[DFT (LDA)] CuAu-ordered GaInSb2: energy of mixing from InSb and GaSb in the F-43m structure = 15.49 meV/atom
[DFT-PBE] indium gallium antimonide (InGa3Sb4) (P-43m): energy of mixing from InSb and GaSb in the F-43m structure = 13.02 meV/atom